DFT results

r2SCAN run on wurtzite beryllium oxide (No. 186), missing beryllium atom adjacent to hydrogen in an interstitial position, charge -1, Cs symmetry, atom: the defect's H, with 1 O as neighbours finished: Einstein frequency along the stiffest axis (all other atoms fixed) = 3137 cm^-1, Einstein-oscillator wavenumber ν̃_E for one atom vibrating along its second-stiffest axis in an otherwise rigid lattice = 998 cm^-1, Einstein wavenumber along the softest principal axis (all other atoms fixed) = 967 cm^-1
LAK on r²SCAN geometries run on amorphous Ga-Zn oxide (Ga:Zn = 1:2), Zn atom (bonded to 4 O at 1.91 to 2.07 Å), defect-free, quenched sample 3 (remark: such values missed their lab check; a learned potential made the glass; the sign means little, as η is near 1) finished: ⁶⁷Zn quadrupolar coupling constant C_Q = 24.5 MHz
r²SCAN on HSE06 geometries run on alpha-alumina, aluminum-site scandium, charge -1, spin 1/2, about C1 symmetry, nucleus: Sc with 6 O at 2.04 to 2.19 Å, part of the defect and with the most spin (remark: not checked against measurements) finished: scandium-45 quadrupole coupling constant (QCC) = 7.97 MHz
LAK on r²SCAN geometries run on amorphous In-Ga-Zn oxide (In:Ga:Zn = 1:1:2), metal with a share of the trapped electrons at an O vacancy holding one H (charge -1; with two electrons trapped on metals) (remark: such values missed their lab check, which had only other elements; a learned potential made the glass; some sites may ionize in a larger cell; some sites include a lasting rearrangement of the glass; most sites are probably less stable than at charge +1) finished: mean magnitude of the ¹¹⁵In quadrupolar coupling constant C_Q over 23 sites where that atom is In = 304 MHz, smallest ¹¹⁵In NMR quadrupolar coupling magnitude C_Q among 23 sites where the atom in question is indium = 142 MHz, maximum magnitude of the ¹¹⁵In quadrupolar coupling constant C_Q over 23 In sites = 472 MHz, variability (1 SD) in the magnitude of the ¹¹⁵In QCC (C_Q) across 23 In-occupied sites = 98 MHz, ¹¹⁵In C_Q magnitude (mean of the 7 sites with 3 O neighbors) = 372 MHz, ¹¹⁵In C_Q magnitude (mean of the 12 sites with 4 O neighbors) = 303 MHz
r²SCAN-D4/SMD//B3LYP-D4 run on the aqueous cleavage of the Si-Si bond of SiH2F-SiH3 (a cluster model of silicon) by OH⁻ with N(CH3)4⁺, 3 further explicit waters, etchant at 1 mol/L, its parts already together, associative path (remark: this method missed its lab check; rough, as its top isn't a saddle) finished: Gibbs free energy barrier at 25 °C (largest rise from the reactants or any preceding minimum) = 28.4 kJ mol⁻¹, log10 k (Eyring, per bond, k in s⁻¹, 25 °C, 1 M preassociated etchant) = 7.8
r²SCAN with half a core hole run on amorphous gallium-zinc oxide (1:5 Ga:Zn), O atom (neighbours Zn at 1.91 Å (which has 4 O), Zn at 1.97 Å (4 O), Zn at 1.99 Å (4 O), Zn at 2.05 Å (5 O)), defect-free, melt-quenched sample 1, broadened by 1 eV, energy scale aligned to the experimental peak of ZnO (remark: such values missed their lab check; a learned potential made the glass) finished: O K-edge onset energy (σ = 0.25 Mb) = 531.80 eV, absorption-weighted mean photon energy ⟨E⟩ at the O K edge from 528 to 548 eV = 538.94 eV, O K-edge XANES peak energy (peak 1 of 2) = 534.7 eV, energy of the 2nd of 2 maxima in the oxygen K-edge X-ray absorption spectrum = 537.4 eV
optB88-vdW//rev-vdW-DF2 run on the reaction SiI2N(CH3)2* → N(CH3)2* + SiI2* on Si/Ti-terminated Ti5Si3(0001) (remark: the same calculation in rev-vdW-DF2 missed its lab check; the program warned about an electronic state) finished: activation energy (Ea) relative to the adsorbed reactant state = 1.22 eV
DD-r²SCAN run on zircon-type hafnium silicate, silicon-site boron adjacent to oxygen-site fluorine, ground-state structure at each charge state q (remark: the pair may not be bound; not checked against measurements) finished: (0/2-) level relative to the valence band maximum = 7.45 eV, pressure coefficient of ε(0/-2) − EV = 14 meV/GPa, shift per unit pressure of the (0/-2) trap depth measured from the conduction band edge, EC − ET = 10 meV/GPa
r²SCAN on r²SCAN+rVV10 geometries run on pristine β-Ga2O3(010), Hf atom (in Cl3Hf; bonded to 3 Cl, and to 3 O of the surface) of reacted HfCl4 (split into Cl3Hf (on Ga and O) and Cl (on Ga)), adsorbed at an areal density of 0.73/nm² (remark: the surface is metastable, as it has a lower form; other products may be lower) finished: ground-state Bader charge of Hf = 2.50 e, net Bader charge of the core-ionized hafnium atom, core-hole charge included = 2.57 e, increase in the adsorbate's Bader electron population with the core hole (an overestimate of the charge transfer) = 0.53
ωB97X-D3(BJ) run on exchange reaction Nb(CH3)3Cl2(g) + Zn(C2H5)2(g) → Nb(C2H5)(CH3)3Cl(g) + Zn(C2H5)Cl(g) finished: d(Nb–C) of the new bond in the first product = 2.14 angstrom, Mayer bond index for the Nb-C bond formed in the first product = 1.07, Hirshfeld atomic charge of niobium in product 1 = 0.78 e, length of the newly formed Zn–Cl bond in the second product = 2.11 angstrom, Mayer bond order of the new Zn-Cl bond in the second product = 1.02, Hirshfeld charge on Zn in the second product = 0.50 e
r²SCAN+rVV10 run on Ge(100)-2×1 saturated with one SH and one H per dimer (SH groups aligned on one side of the row), band of the Ge-S stretch of SH bonded to Ge (3 modes per cell) at the reacting site before the step S-H* + Hf(NMe2)4 → S-Hf(NMe2)3* + HNMe2, slab model with a cell area of 1.3 nm² finished: lowest harmonic frequency in the band = 369 cm^-1, maximum harmonic wavenumber among the band's modes = 377 cm^-1
r²SCAN ΔSCF on r²SCAN+rVV10 geometries run on amorphous SiO2 with 4.1 OH per nm², C atom (in C6H16HfN2; bonded to 3 H and N; one of 2 alike) of the adsorbed product of the step O-H* + O-Hf(NEtMe)3* → (O)2Hf(NEtMe)2* + HNEtMe (earlier: Hf(NEtMe)4 binds at O-H and loses NEtMe as HNEtMe), coverage 0.69 per nm² (remark: not checked against measurements; one small patch, and a learned potential made the glass; the surface is metastable, as it has a lower form; the product may have lower forms) finished: C 1s CLS referenced to C bonded to 3 H and N in free Hf(NMeEt)4, average of 4 like atoms = 0.16 eV, ground-state (initial-state) contribution to the C 1s binding-energy shift relative to C bonded to 3 H and N in gaseous Hf(NEtMe)4, averaged over 4 such atoms = 0.68 eV, final-state (screening) contribution to the C 1s core-level shift relative to C bonded to 3 H and N in gaseous Hf(NEtMe)4, a mean over 4 such atoms = -0.52 eV
r²SCAN molecular dynamics run on initially bare NiAl(110), then modified (added Cl: 4.3 per nm²), recoil ejection of Al from the surface, kick along the outward normal to the Al atom, which has 6 Al-Ni, 4 Al-Al and 1 Al-Cl bonds to the surface and lies 1.92 Å below the highest atom, 0.92 nm² cell at 0 K, one trajectory after a recoil of 9.264 eV finished: atomic-sphere-projected spin magnetic moment of the aluminum at 62.24 fs into the trajectory = 0.00 μB, atomic-sphere-projected spin magnetic moment of the aluminum at 75.4 fs into the trajectory = 0.00 μB, atomic-sphere-projected spin magnetic moment of the aluminum at 89.4 fs into the trajectory = 0.00 μB, atomic-sphere-projected spin magnetic moment of the aluminum at 104.1 fs into the trajectory = 0.06 μB, atomic-sphere-projected spin magnetic moment of the aluminum at 121.49 fs into the trajectory = 0.08 μB, atomic-sphere-projected spin magnetic moment of the aluminum at 141.69 fs into the trajectory = 0.09 μB
transition-state theory on r²SCAN+rVV10 run on Si(111), with one F on each top Si atom, etch step (*Si)3Si• + PF5(g) → (*Si)3SiF + PF4(g) (the dangling bond taking F from PF5), 1.15 nm² cell (remark: this method missed its lab check on barriers; a structure isn't fully relaxed; semilocal DFT tends to lower or remove radicals' barriers) finished: log10 of the reaction rate per free site (s⁻¹) from the gas at 1 Torr and 25 °C = -8.4, log10 of the reaction rate per free site (s⁻¹) from the gas at 1 Torr and 250 °C = -4.2, log10 of the reaction rate per free site (s⁻¹) from the gas at 1 Torr and 600 °C = -1.7
r2SCAN run on amorphous indium-gallium oxide (2:1 In:Ga), O atom (bonded to 3 Ga; 3.00 Å from the defect) at an O vacancy (charge +2; the missing O was bonded to 3 In and 1 Ga; nearest metals Ga at 1.8 Å, In at 2.1 Å, In at 2.1 Å, In at 2.6 Å and Ga at 3.8 Å) (remark: such values missed their lab check; a learned potential made the glass; includes a lasting rearrangement of the glass) finished: C_Q (e²qQ/h) of ¹⁷O = 5.89 MHz, quadrupolar asymmetry parameter ηQ = 0.46
PBE0-D3(BJ)/SMD//B3LYP-D4 run on splitting of the silicon–nitrogen bond of SiF2-NH in the SiF2NH(SiH2NH)3 ring, a molecular model of silicon nitride, through H3O⁺-mediated acid hydrolysis in water, 3 added explicit waters, c(etchant) = 1 mol/L, associative path instead of the lowest path located (remark: this method missed its lab check; a structure keeps a stray imaginary mode; ωB97M-V's Si-N barriers are far below those from measured etch rates) finished: Gibbs free energy barrier at 25 °C (largest rise from the reactants or any preceding minimum) = 57.6 kJ mol⁻¹